intermetallic MnPt7 in P4/mmm, #123; DFT-r2SCAN; largest site-resolved magnetic moment: 4.05 μB; saturation magnetisation μ_0M_s: 0.00 T; absolute value of the spin polarization at E_F: 0.00 %; energy gain of the FM state over the most stable alternative spin configuration: -14 meV per magnetic atom
titanium osmium boride Ti3OsB4 in Amm2, #38; DFT-r2SCAN (remark: the magnetic order is undecided); largest site-resolved magnetic moment: 0.22 μB; saturation magnetisation μ_0M_s: 0.03 T; absolute value of the spin polarization at E_F: 30 %; energy gain of the FM state over the most stable alternative spin configuration: 0.0 meV per magnetic atom
intermetallic MnIr5 in P2/m, #10; r2SCAN+rVV10; largest site-resolved magnetic moment: 3.51 μB; saturation magnetisation μ_0M_s: 0.00 T; absolute value of the spin polarization at E_F: 0.00 %; energy gain of the FM state over the most stable alternative spin configuration: -152 meV per magnetic atom
calcium copper cobalt nitride Ca2CuCoN2 in Pmmm, #47; DFT-r2SCAN; largest site-resolved magnetic moment: 1.38 μB; saturation magnetisation μ_0M_s: 0.00 T; energy gain of the FM state over the most stable alternative spin configuration: -380 meV per magnetic atom
Gd3InO6 in R-3; DFT-r2SCAN; largest site-resolved magnetic moment: 6.85 μB; saturation magnetisation μ_0M_s: 0.00 T; energy gain of the FM state over the most stable alternative spin configuration: -4 meV per magnetic atom
Pt2MnSi in Cmcm; DFT-r2SCAN (remark: the magnetic order is undecided); largest site-resolved magnetic moment: 4.09 μB; saturation magnetisation μ_0M_s: 0.82 T; absolute value of the spin polarization at E_F: 25 %; energy gain of the FM state over the most stable alternative spin configuration: 0.0 meV per magnetic atom
intermetallic LaNi4Rh in Cmmm, #65; DFT-r2SCAN; largest site-resolved magnetic moment: 0.62 μB; saturation magnetisation μ_0M_s: 0.29 T; absolute value of the spin polarization at E_F: 52 %; energy gain of the FM state over the most stable alternative spin configuration: 7 meV per magnetic atom
MnCo2Ga4 in R-3m; DFT-r2SCAN; largest site-resolved magnetic moment: 3.29 μB; saturation magnetisation μ_0M_s: 0.00 T; absolute value of the spin polarization at E_F: 0.00 %; energy gain of the FM state over the most stable alternative spin configuration: -22 meV per magnetic atom
barium strontium cobalt nitride BaSrCoN2 in C2/m, #12; DFT-r2SCAN; largest site-resolved magnetic moment: 1.61 μB; saturation magnetisation μ_0M_s: 0.00 T; energy gain of the FM state over the most stable alternative spin configuration: -163 meV per magnetic atom
NiNb2O6 in P42/mnm; DFT-r2SCAN; largest site-resolved magnetic moment: 1.64 μB; saturation magnetisation μ_0M_s: 0.00 T; energy gain of the FM state over the most stable alternative spin configuration: -8 meV per magnetic atom
Gd3Sb5O12 in I-43m, #217; DFT-r2SCAN (remark: the magnetic order is undecided); largest site-resolved magnetic moment: 6.86 μB; saturation magnetisation μ_0M_s: 0.25 T; energy gain of the FM state over the most stable alternative spin configuration: -1 meV per magnetic atom
dysprosium manganese phosphide Dy2Mn12P7 in P-6, #174; DFT-r2SCAN (remark: 4f moments left out); largest site-resolved magnetic moment: 3.73 μB; saturation magnetisation μ_0M_s: 0.00 T; absolute value of the spin polarization at E_F: 0.00 %; energy gain of the FM state over the most stable alternative spin configuration: -81 meV per magnetic atom